Calculated properties

formula & space group & system & functional & remark & result \\
\hline
HZO (HfZrO$_{4}$) & Pc & complex of hafnium-site scandium and oxygen-site nitrogen (Sc$_{Hf}$–N$_{O}$), polar orthorhombic phase, Hf and Zr in alternate (001) planes, charge +2, at a 3-fold site of O, C1 symmetry & PBEsol at r²SCAN's lattice & - & mean distance from N to 2 O neighbours (for the defect's N) 1.453 Å \\
wurtzite zinc(II) oxide & - & complex of zinc-site sodium and oxygen-site nitrogen (Na$_{Zn}$–N$_{O}$), charge +4, C1 symmetry & PBEsol at r²SCAN's lattice & further local modes may be missing & mean distance from N to 2 O neighbours (for the defect's N) 1.260 Å \\
rhombohedral LaAlO3 & R-3c & Mg on Al's site next to N on O's site, charge +4, C1 symmetry & r2SCAN & - & mean distance from N to 2 O neighbours (for the defect's N) 1.293 Å; mean distance from Mg to 4 O neighbours (for the defect's Mg) 1.924 Å; net spin moment 0 μB \\